Relaxed structures from a DFT study of the reaction SiHCl3* → SiHCl2* + Cl* on Si-terminated tetragonal MoSi2(112) precovered with 3.6 (Cp) per nm²

They can include metastable forms and reference structures, such as a clean host or a free molecule. Learned potentials proposed many of the starting structures, and made any amorphous part.

A slab (C30H30Mo32Si80), relaxed in rev-vdW-DF2 with the first 64 atoms held:
172
Lattice="12.8556 0 0 -0.0108 12.8556 0 0 0 27.5" pbc="T T F"
Si 0.033 0.033 6
Si 6.461 0.033 6
Si 3.244 3.247 6
Si 9.672 3.247 6
Si 0.028 6.461 6
Si 6.456 6.461 6
Si 3.239 9.675 6
Si 9.667 9.675 6
Si 4.03 0.817 6.673
Si 10.458 0.817 6.673
Si 0.814 4.031 6.673
Si 7.242 4.031 6.673
Si 4.025 7.245 6.673
Si 10.453 7.245 6.673
Si 0.808 10.459 6.673
Si 7.236 10.459 6.673
Mo 1.63 1.631 7.321
Mo 8.058 1.631 7.321
Mo 4.841 4.845 7.321
Mo 11.269 4.845 7.321
Mo 1.624 8.059 7.321
Mo 8.052 8.059 7.321
Mo 4.836 11.273 7.321
Mo 11.263 11.273 7.321
Si 5.657 2.445 7.968
Si 12.085 2.445 7.968
Si 2.44 5.659 7.968
Si 8.868 5.659 7.968
Si 5.652 8.873 7.968
Si 12.079 8.873 7.968
Si 2.435 12.087 7.968
Si 8.863 12.087 7.968
Si 0.015 0.015 8.641
Si 6.443 0.015 8.641
Si 3.226 3.229 8.641
Si 9.654 3.229 8.641
Si 0.01 6.443 8.641
Si 6.438 6.443 8.641
Si 3.221 9.657 8.641
Si 9.649 9.657 8.641
Mo 4.042 0.829 9.289
Mo 10.47 0.829 9.289
Mo 0.826 4.043 9.289
Mo 7.253 4.043 9.289
Mo 4.037 7.257 9.289
Mo 10.465 7.257 9.289
Mo 0.82 10.471 9.289
Mo 7.248 10.471 9.289
Si 1.642 1.643 9.937
Si 8.069 1.643 9.937
Si 4.853 4.857 9.937
Si 11.281 4.857 9.937
Si 1.636 8.071 9.937
Si 8.064 8.071 9.937
Si 4.847 11.285 9.937
Si 11.275 11.285 9.937
Si 5.639 2.427 10.609
Si 12.066 2.427 10.609
Si 2.422 5.641 10.609
Si 8.85 5.641 10.609
Si 5.633 8.855 10.609
Si 12.061 8.855 10.609
Si 2.417 12.069 10.609
Si 8.845 12.069 10.609
Mo 0.007 0.026 11.246
Mo 6.443 0.014 11.249
Mo 3.227 3.232 11.254
Mo 9.66 3.223 11.258
Mo 0.012 6.445 11.25
Mo 6.431 6.448 11.254
Mo 3.224 9.65 11.264
Mo 9.647 9.656 11.252
Si 0.808 4.027 11.849
Si 4.021 0.815 11.861
Si 10.461 0.806 11.866
Si 7.235 4.023 11.861
Si 4.028 7.236 11.876
Si 10.455 7.238 11.864
Si 0.8 10.453 11.864
Si 7.226 10.453 11.852
Si 1.651 1.632 12.748
Si 8.066 8.05 12.735
Si 4.823 11.281 12.745
Si 8.052 1.644 12.752
Si 4.838 4.861 12.78
Si 11.272 4.866 12.752
Si 1.619 8.071 12.76
Si 11.27 11.293 12.783
Mo 5.628 2.416 13.119
Mo 8.845 5.625 13.123
Mo 12.051 8.852 13.127
Mo 2.398 12.06 13.117
Mo 12.053 2.414 13.17
Mo 2.398 5.63 13.154
Mo 5.622 8.835 13.176
Mo 8.82 12.053 13.15
Si 0.032 0.075 13.83
Si 6.445 0.062 13.839
Si 9.649 3.287 13.845
Si 6.469 6.478 13.845
Si 9.691 9.669 13.843
Si 3.282 3.23 13.86
Si 0.002 6.51 13.863
Si 3.196 9.723 13.875
Si 0.774 4.011 14.297
Si 7.201 10.423 14.307
Si 4.046 0.729 14.454
Si 10.227 0.93 14.464
Si 7.107 4.07 14.452
Si 10.376 7.255 14.46
Si 3.801 7.359 14.48
Si 0.605 10.582 14.473
H 4.834 6.125 16.13
H 7.304 2.632 16.349
C 4.137 6.973 16.34
H 10.863 12.501 16.348
C 3.818 0.464 16.369
C 10.357 0.624 16.381
C 7.179 3.732 16.356
H 11.36 5.066 16.445
C 10.244 7.066 16.399
C 0.424 10.508 16.409
H 3.355 12.312 16.365
H 1.908 1.708 16.512
H 9.207 6.701 16.5
H 12.283 10.039 16.485
H 4.933 3.844 16.726
H 1.675 8.615 16.689
C 11.286 6.088 16.818
H 8.254 12.672 16.795
C 2.907 1.516 16.901
H 12.087 2.03 16.88
H 9.307 4.317 16.878
H 2.325 5.699 16.887
H 5.727 8.518 16.868
C 5.926 4.183 17.012
C 1.505 9.653 16.97
H 12.767 12.653 17.024
C 9.046 0.52 17.081
C 11.087 1.677 17.134
C 8.25 4.443 17.088
H 5.874 12.749 17.145
C 5.019 0.548 17.239
C 3.051 6.445 17.21
C 4.859 7.947 17.197
C 10.541 8.278 17.198
H 9.944 9.19 17.168
C 0.548 11.785 17.157
C 12.111 6.693 17.722
C 3.524 2.141 17.942
C 2.181 10.372 17.913
C 6.245 5.053 18.013
C 11.64 8.042 17.971
C 1.576 11.68 18.042
C 9.024 1.414 18.105
C 10.285 2.138 18.132
C 7.685 5.222 18.054
C 4.828 1.532 18.159
H 0.131 6.244 18.19
C 3.168 7.015 18.441
C 4.291 7.939 18.433
H 3.12 2.969 18.525
H 3.039 10.028 18.482
H 5.536 5.559 18.666
H 8.219 5.874 18.746
H 12.107 8.748 18.657
H 1.917 12.462 18.72
H 8.195 1.585 18.792
H 10.529 2.934 18.835
H 5.532 1.841 18.93
H 2.528 6.826 19.304
H 4.624 8.521 19.293
